Computed values

formula, case, theory, remark, "Franck–Condon energy E_FC in final charge state -1, from the ground-state geometry of initial charge state -2 [eV]", Huang–Rhys factor S for relaxation in charge state -1 from the geometry of charge state -2, "ħΩ (charge -1, -1/-2 configuration coordinate) [meV]", "Franck–Condon energy E_FC in final charge state -2, from the ground-state geometry of initial charge state -1 [eV]", Huang–Rhys factor S for relaxation in charge state -2 from the geometry of charge state -1, "ħΩ (charge -2, -1/-2 configuration coordinate) [meV]"
monoclinic HfO2, "Hf-site Cu, total spin moment of 2 μB in the -1 charge state and 1 μB in the -2 charge state, with a metastable structure in the -1 charge state", HISS, such values missed their lab check, 1.42, 45, 27, 1.55, 47, 29